Simulation summary

compound	theory	remark	nearest-neighbour distance to Cu at the preferred adsorption site [Å]	adsorption height at the most stable site, measured from the clean surface's topmost atom [Å]	Bader charge q in the most favorable site [e]	abs(μ_spin) on the adatom (Hirshfeld, lowest site) [μ_B]
single Ta adatom on the Cu(110) surface	r2SCAN+rVV10	the adatom is metastable, as it's lower once it enters or rearranges the surface	2.43	1.14	0.79	0.96